Simulation summary

formula & symmetry & theory & result \\
\hline
hexagonal BaIr$_{2}$Ga$_{9}$ & P6/mmm & DFT (r2SCAN) & shear modulus of elasticity 49.7 GPa; tensile modulus 126 GPa; Poisson ratio 0.26; mass density 8.28 g/cm³; K 86.5 GPa; Ranganathan–Ostoja-Starzewski anisotropy index 0.17 \\
rhombohedral Rb$_{2}$KPa$_{3}$S$_{8}$ & R3m & r2SCAN+rVV10 & computed band gap in the presence of spin-orbit coupling 0.00 eV \\
orthorhombic BaGa$_{2}$Se$_{4}$ & Cccm & DFT (r2SCAN) & r2SCAN E$_{g}$ w/o SOC 2.24 eV \\
monoclinic Zr$_{2}$SeS$_{2}$ & C2/m & DFT (r2SCAN) & zirconium 4d occupation number per atom 2.9; selenium 4p occupation number per atom 4.5; barycentre of the filled part of the Se 4p band referenced to the Fermi energy -4.04 eV; sulfur 3p occupation number per atom 4.6; barycentre of the filled part of the S 3p band referenced to the Fermi energy -4.58 eV \\
Ca6SbSe4 & Cmcm & hybrid DFT (HSE06) & computed band gap 0.16 eV \\
Ba2MgAu3Sn4 & P-4m2 & DFT (r2SCAN) & mean atomic volume 26.7 Å³ per atom \\
CsInF4·2H2O & C2/c & DFT (r2SCAN) & electron effective mass at 9° from c* 0.53 m_e; m$_{e}$* (9° from [100]) 0.55 m_e; electron effective mass along [010] 0.61 m_e \\
rhombohedral Sb$_{3}$Se$_{2}$ & R$\bar{3}$m & r2SCAN+rVV10 & main component V$_{zz}$ of the EFG tensor at Se 2.51 ×10²¹ V/m²; η of the EFG at Se 0.00 \\
ScPt6Sn & P4/mmm & DFT (r2SCAN) & d$_{NN}$(Pt–Pt) 2.81 Å; minimum Sc–Pt interatomic distance 2.81 Å; minimum Pt–Sn interatomic distance 2.83 Å \\
orthorhombic YRhAl & Pnma & DFT (r2SCAN) & yttrium 4d occupation number per atom 2.0; barycentre of the filled part of the Y 4d band referenced to the Fermi energy -2.42 eV; rhodium 4d occupation number per atom 8.5; barycentre of the filled part of the Rh 4d band referenced to the Fermi energy -2.60 eV; aluminum 3p occupation number per atom 2.1; barycentre of the filled part of the Al 3p band referenced to the Fermi energy -2.80 eV \\
K4HfO4 & P-1 & DFT (r2SCAN) & computed band gap 3.44 eV \\
orthorhombic LiCoPdO$_{4}$ & Imma & r2SCAN+U & incompressibility 145 GPa \\